Relaxed structures from a DFT study of the gas-phase oxidative addition Pt(acac)2 + SiH4 → PtH(SiH3)(acac)2; acac: acetylacetonate

They can include metastable forms and fragments. Learned potentials proposed many of the starting structures.

A free molecule (10 C, 18 H, 4 O, 1 Pt and 1 Si atoms, singlet), relaxed in ωB97X-D3(BJ):
34
pbc="F F F"
Pt 0.992 0.679 -0.022
C 2.721 -2.875 1.541
H 2.695 -3.933 1.25
H 3.765 -2.527 1.572
H 2.307 -2.761 2.554
C 1.938 -2 0.592
O 1.993 -0.757 0.927
C 1.278 -2.583 -0.486
H 1.379 -3.665 -0.573
C 0.508 -1.94 -1.497
C -0.069 -2.792 -2.607
H 0.459 -2.549 -3.543
H 0.027 -3.868 -2.412
H -1.127 -2.529 -2.75
O 0.266 -0.711 -1.57
C -2.972 0.085 1.756
H -2.76 0.337 2.807
H -3.951 0.497 1.48
H -2.99 -1.012 1.679
C -1.85 0.623 0.9
O -0.74 0.043 1.04
C -2.116 1.719 0.04
H -3.14 2.092 0.034
C -1.221 2.376 -0.807
C -1.712 3.515 -1.665
H -1.125 4.417 -1.435
H -1.531 3.266 -2.722
H -2.779 3.721 -1.515
O 0.033 2.143 -0.97
H 2.281 1.118 -0.741
Si 1.748 2.207 1.517
H 2.959 1.711 2.22
H 2.06 3.515 0.881
H 0.673 2.439 2.525
